| Compound | Case | Functional | Remark | Arrhenius activation energy Ea,des for desorption of the intact molecule, T = 250 °C [eV] | 150 °C rate constant for desorption as the intact molecule, as log10(k/s⁻¹) | 250 °C rate constant for desorption as the intact molecule, as log10(k/s⁻¹) | 350 °C rate constant for desorption as the intact molecule, as log10(k/s⁻¹) |
|---|---|---|---|---|---|---|---|
| native oxide of molybdenum, modeled as amorphous MoO3 with 4.1 OH per nm² | tetrakis(dimethylamido)hafnium adsorbed on a full inhibitor layer of pyridine (bound by pyridine → C5H4N* + H*; 2.0 per nm²), cell footprint 1.46 nm² | transition-state theory on HSE06-D3(BJ)//r2SCAN+rVV10 | not checked against measurements; its electronic state is in doubt; one patch of a glass that a learned potential made; with estimated vibrations | 0.93 | 8.0 | 10.2 | 11.6 |